1. In5AlP3As3 [P1], N substituting for P (site 3 of 3), 1 in 6: DFT-PBEsol calculated gap between filled and empty levels 0.000 eV